Calculated properties

r²SCAN run on LaNaSSe (R3m) (remark: without LO-TO splitting) finished: maximum zone-center phonon frequency (no LO-TO splitting) = 223 cm-1
PBEsol run on KHI₂ (I4/mcm) (remark: without LO-TO splitting) finished: maximum zone-center phonon frequency (no LO-TO splitting) = 896 cm-1
HSE06 run on Pd5AgTe (P4/mmm) (remark: without LO-TO splitting) finished: maximum zone-center phonon frequency (no LO-TO splitting) = 211 cm-1
PET-OMat-S (machine-learned potential) run on CuFeHf₂ (Fm3̄m) (remark: without LO-TO splitting) finished: maximum zone-center phonon frequency (no LO-TO splitting) = 164 cm-1
r²SCAN run on Ga3AlPAs3 (Pmm2), +3% biaxial strain in the (001) plane, other dimensions held (remark: without LO-TO splitting) finished: maximum zone-center phonon frequency (no LO-TO splitting) = 390 cm-1
r²SCAN run on Zn₂Cd₃MgSe₆ (P3m1), +0.8% (112̄0) biaxial strain (remark: without LO-TO splitting) finished: maximum zone-center phonon frequency (no LO-TO splitting) = 308 cm-1
LDA run on HfAu4 (I4/m) (remark: without LO-TO splitting) finished: maximum zone-center phonon frequency (no LO-TO splitting) = 163 cm-1
PET-OMAD-S (machine-learned potential) run on Pb₂Rh (Fm3̄m) (remark: without LO-TO splitting) finished: maximum zone-center phonon frequency (no LO-TO splitting) = 124 cm-1